First-principles data

Formula, Symmetry, Functional, Remark, ΔH_mix relative to HfTiN2 (P2/m) and HfZrN2 (P2/m) [meV/atom]
Hf3Zr2TiN6, No. 10, LDA, doubtful: it includes the strain energy of another functional's geometry, 15.81